B1 KCl, (001) face, 18.7 Å thick film by AM05 (remark: doubtful) -> theoretical smallest direct gap 3.892 eV [lab value: bulk KCl (rock-salt, Fm-3m): band gap = 8.5 eV (approximate)]
Be1 Cl2 (P-3m1), 2D sheet, 3 layers thick by HSE06 -> theoretical smallest direct gap 7.717 eV
S3 Sn1 Sr1 (Pnma) by HSE06@PBE -> theoretical smallest direct gap 1.778 eV
Hf2S3O (P21), (001) surface, 19.7 Å film by HSE06@PBE -> theoretical smallest direct gap 2.700 eV
Ga2SeS (P-3m1), sheet, 3 layers by HSE06@PBE -> theoretical smallest direct gap 2.387 eV
Hf1 O6 Sr2 Zr1 (I4/m), (100) face, 11.5 Å thick film by LDA -> theoretical smallest direct gap 3.784 eV
Mo1 S1 Se1 (C2/m), 2D sheet, 2 layers thick by r²SCAN -> theoretical smallest direct gap 1.607 eV
beta-Si₃N₄, (0001) face, 4.4 Å thick film by HSE06 -> theoretical smallest direct gap 2.671 eV [lab value: bulk Si3N4 (γ, spinel, Fd-3m): band gap = 5.05 eV (direct)]